compound; space group; method; remark; result
Cs5Bi3Br10F4; Fm-3m; HSEsol; -; volume 36.4 Å^3/atom
2H-carborundum; P63mc; diffusion Monte Carlo on cohesion (with LDA's fixed nodes, against r²SCAN+rVV10); -; diffusion Monte Carlo correction to the cohesive energy -0.07 eV atom⁻¹
SnGe7; P-43m; G₀W₀@HSE06 with spin-orbit coupling; -; "signed inversion gap at the G0W0 level (negative when bands are inverted) 0.11 eV; G₀W₀ margin of the topological class 0.11 eV; lasting inversion energy from one-shot GW 0.11 eV"
MnPd4Pt4; I4/mmm; r2SCAN; -; magnetization M 0.72 Bohr magnetons per atom
Cu3SnO5; Pna21; r²SCAN+U; -; "ρ 6.51 g/cm^3; decomposition energy ΔEd (compound minus competing phases) 82 meV atom⁻¹"
ScCo6In4Ga2; P6/mmm; PBEsol; the magnetic order is undecided; "largest local moment 0.69 μ_B; saturation magnetization 0.00 T; magnitude of the spin polarisation P at the Fermi energy 0.00 %; energy of the lowest non-ferromagnetic order relative to the ferromagnetic state -3 meV per magnetic atom"
SrGaS3; P21/c; r2SCAN; -; ΔEf -1.39 eV atom⁻¹
NiAl3SiN5; Pbam; r2SCAN; the magnetic order is undecided; magnetization M 0.10 Bohr magnetons per atom